DFT results

Ti3Pd [P4/mmm]
functional: r2SCAN
heat of formation: -0.27 eV/atom

ScMgNi [P-62m]
functional: r2SCAN
heat of formation: -0.23 eV/atom

Ta3Ru5B2 [P4/mbm]
functional: r2SCAN+rVV10
heat of formation: -0.58 eV/atom

WCo [P63/mmc]
functional: r2SCAN
heat of formation: 0.14 eV/atom

MgCd2Se2S [Cmc21]
functional: r2SCAN
heat of formation: -1.03 eV/atom

Er2PbC [P63/mmc]
functional: r2SCAN
heat of formation: -0.70 eV/atom

Sn3WO6 [R-3]
functional: HSE06
heat of formation: -1.47 eV/atom

La2IrPd3Ge4 [P-4m2]
functional: r2SCAN
heat of formation: -0.85 eV/atom

indium monosulfide [I4/mmm]
functional: r2SCAN+rVV10
heat of formation: -0.68 eV/atom
experiment: InS (Pnnm): formation enthalpy = -140.6 kJ/mol, or -0.7286 eV/atom (298 K)

Bi3ScO6 [R-3]
functional: HSEsol
heat of formation: -1.77 eV/atom

LaPdSb [P63mc]
functional: r2SCAN
heat of formation: -1.27 eV/atom

Ag2MgGeSe4 [I-4]
functional: HSE06
heat of formation: -0.58 eV/atom

Cu5O2(AsO4)2 [P-1]
functional: r2SCAN+U+rVV10
heat of formation: -1.08 eV/atom

Sc4InS6 [Cmcm]
functional: r2SCAN+rVV10
heat of formation: -1.91 eV/atom

MgB2C2 [Pnnm]
functional: r2SCAN
heat of formation: -0.23 eV/atom

Hf5N4 [R-3m]
functional: r2SCAN
heat of formation: -1.71 eV/atom